DFT results

When tetragonal ordered Ge0.75Si0.25 (110) [I-42d] (15.9 Å layer with hydrogen surface passivation) is calculated with r2SCAN+D3(BJ), the E_vac − E_CBM is 3.33 eV.
We ran DFT (LDA) on the (010) surface of Ga2O3 [Pbcn] (7.5 Å film) and found that its E_vac − E_CBM is 5.90 eV. Measurements on Ga2O3 (C2/m) find an electron affinity of 4 eV (approximate).